Simulation summary

r²SCAN+rVV10 predicts that FrAgCu$_{2}$Se$_{2}$ (C2/m, no. 12) has an E$_{hull}$ of 73 meV atom⁻¹, a calculated density of 5.53 g/cm³ and a ΔE$_{f}$ with SOC of -0.456 eV/atom.

r2SCAN gives KNa4GaO4 (Pbca) a volume of 14 A^3/atom.

r²SCAN+U predicts that FeZr$_{3}$F$_{15}$ (R$\bar{3}$c, no. 167) has a second-order elastic constant C$_{11}$ of 158 GPa, a second-order elastic constant C$_{12}$ of 57.3 GPa, a second-order elastic constant C$_{13}$ of 78.1 GPa, a second-order elastic constant C$_{33}$ of 202 GPa, a second-order elastic constant C$_{44}$ of 95.4 GPa and a second-order elastic constant C$_{14}$ of 39.4 GPa.

HSE06 gives Cr$_{3}$(PO$_{4}$)$_{2}$ (P$\bar{1}$, no. 2) a calculated band-gap energy of 4.3 eV.

r2SCAN gives Y$_{3}$MgN (Cmmm, no. 65) an average Bader volume per Y atom of 21.6 Å³, an average Bader volume per Mg atom of 36.1 Å³ and an average Bader volume per N atom of 16.7 Å³.

r2SCAN gives Sr$_{4}$AlGe$_{3}$ (Pmm2, no. 25) a real part of the dielectric constant at a wavelength of 633 nm of 9.9 and a dielectric loss factor ε″ at 633 nm wavelength of 10.

r2SCAN gives HfTi3N2 (C2/m) an average Bader volume per Hf atom of 12.9 Å³, an average Bader volume per Ti atom of 14.3 Å³ and an average Bader volume per N atom of 11.7 Å³.

r2SCAN predicts that CaLu$_{2}$O$_{4}$ (Pnma, no. 62) has a second-order elastic constant C$_{11}$ of 178 GPa, a second-order elastic constant C$_{12}$ of 77.8 GPa, a second-order elastic constant C$_{13}$ of 53.6 GPa, a second-order elastic constant C$_{22}$ of 315 GPa, a second-order elastic constant C$_{23}$ of 85.3 GPa and a second-order elastic constant C$_{33}$ of 261 GPa.

r2SCAN predicts that Ti$_{2}$Ta$_{4}$Al$_{3}$C$_{3}$ (C2/c, no. 15) has a bulk modulus B$_{0}$ of 186 GPa.

r2SCAN predicts that Y$_{2}$PtAs$_{2}$ (P6$_{3}$mc, no. 186) has an orbital-resolved DOS at E$_{F}$ for Y 4d (eV⁻¹ per Y atom) of 0.24, an orbital-resolved DOS at E$_{F}$ for Pt 5d (eV⁻¹ per Pt atom) of 0.061, an orbital-resolved DOS at E$_{F}$ for As 4s (eV⁻¹ per As atom) of 0.004 and an orbital-resolved DOS at E$_{F}$ for As 4p (eV⁻¹ per As atom) of 0.053.

r²SCAN shifted to the HSE06 gap gives SrPtTeO$_{6}$ (P312, no. 149) a refractive index n (λ → ∞) of 2.00, a high-frequency dielectric constant of 4.01, a n at 589 nm of 2.05, a static electronic birefringence of 0.166, a Δn(589 nm) of 0.189 and an Abbe no. of 27.

r2SCAN predicts that HfTiMnRu (F$\bar{4}$3m, no. 216) has a calculated density of 10.4 g/cm³.

r²SCAN+U predicts that CsFeMo2O8 (P-3) has a V$_{zz}$(Cs) of 0.126 ×10²¹ V/m², an electric field gradient asymmetry η at the cesium nucleus of 0.01, a Cs quadrupolar coupling magnitude of 0.010 MHz, a highest Cs NQR frequency of 0.002 MHz, a V$_{zz}$(Fe) of -0.32 ×10²¹ V/m² and an electric field gradient asymmetry η at the iron nucleus of 0.02.

r2SCAN predicts that ZrZn$_{11}$Al (C2/m, no. 12) has an orbital-resolved DOS at E$_{F}$ for Zr 4d (eV⁻¹ per Zr atom) of 1.17, an orbital-resolved DOS at E$_{F}$ for Zn 3d (eV⁻¹ per Zn atom) of 0.007 and an orbital-resolved DOS at E$_{F}$ for Al 3p (eV⁻¹ per Al atom) of 0.20.

r²SCAN+rVV10 gives C8H6ClNO4 (P-1) a formation energy per atom of -0.3 eV/atom.

r2SCAN gives ScRu$_{2}$Ga$_{2}$ (P4/mbm, no. 127) a 3d orbital population per Sc atom (occupied states) of 1.7, a mean energy of the filled scandium 3d states measured from the Fermi level of -2.33 eV, a 4d orbital population per Ru atom (occupied states) of 7.5, a mean energy of the filled ruthenium 4d states measured from the Fermi level of -2.34 eV, a 4s orbital population per Ga atom (occupied states) of 1.0 and a mean energy of the filled gallium 4s states measured from the Fermi level of -7.57 eV.